compound, symmetry, system, theory, RPBE ΔE_ads(*H) [eV]
intermetallic NbPd₆Zn, "P4/mmm, No. 123", (001) slab, RPBE, -0.11